Calculated properties

| Compound | Symmetry | Method | Remark | Energy of mixing from Ni2AuZn and Pd2AuZn in the P4/mmm structure [meV/atom] |
|---|---|---|---|---|
| NiPd₃Au₂Zn₂ | Fmmm, no. 69 | r2SCAN | doubtful: the cell and its end members may not have kept one structure | 21.68 |
| Ni₃PdAu₂Zn₂ | Fmmm, no. 69 | PBEsol | doubtful: the cell and its end members may not have kept one structure | 19.52 |